First-principles data

Calculations on the band of the bend of CH bonded to two C and Hf (the 3rd highest in wavenumber of 4 such; 6 modes per cell) at the reacting site after the step O-H* + Hf(MeCp)2Me(OMe) → O-Hf(MeCp)2Me* + MeOH on α-cristobalite SiO2(101) with 4.9 single silanols per nm² (1.6 nm² cell) with r2SCAN+rVV10 (remark: not checked against measurements; the product may have lower forms) yield an IR intensity per cell with the field normal to the surface of 13 km/mol.